First-principles data

isolated Au adatom on H-covered Ru(0001) (1 ML H, fcc sites) by transition-state theory on r2SCAN+rVV10 (remark: this method missed its lab check on barriers; the prefactor is assumed, and may be tenfold off) -> rate constant k_hop(25 °C) per path, easiest direction 7.5e+07 s⁻¹, rate constant k_hop(100 °C) per path, easiest direction 9.1e+08 s⁻¹, rate constant k_hop(250 °C) per path, easiest direction 1.7e+10 s⁻¹, rate constant k_hop(400 °C) per path, easiest direction 9.3e+10 s⁻¹